First-principles data

Within r²SCAN, Zn-doped 3C-SiC (F-43m) with 3.12% of the C sites substituted (1.5×10²¹ cm⁻³) (periodically repeated neutral dopants, lattice constants fixed at the undoped r2SCAN values, no SOC) (remark: not checked against measurements; the valence band edge is ill-defined) is found to have a calculated mean energy of the minority-spin impurity band in the gap (above the valence band edge) of 1.58 eV, a calculated bottom of the minority-spin impurity band in the gap (above the valence band edge) of 1.45 eV, a calculated top of the minority-spin impurity band in the gap (above the valence band edge) of 1.88 eV, a filling of the minority-spin impurity band in the gap of 90 %, a share on Zn of the minority-spin impurity band in the gap of 27 % and a share on Zn's neighbors of the minority-spin impurity band in the gap of 30 %.
Within TASK on r²SCAN geometries, Pb-doped InGaZnO₄ (R3m, 25% of In sites substituted, 3.1×10²¹ cm⁻³) (crystalline, Ga and Zn in distinct layers, ordered neutral dopants, lattice constants fixed at pristine r2SCAN values, SOC neglected) (remark: not checked against measurements; its carriers are neither clearly free nor bound) is found to have a calculated mean energy of the minority-spin impurity band in the gap (above the valence band edge) of 2.20 eV, a calculated bottom of the minority-spin impurity band in the gap (above the valence band edge) of 1.37 eV, a calculated top of the minority-spin impurity band in the gap (above the valence band edge) of 2.49 eV, a filling of the minority-spin impurity band in the gap of 19 %, a share on Pb of the minority-spin impurity band in the gap of 38 % and a share on Pb's neighbors of the minority-spin impurity band in the gap of 53 %.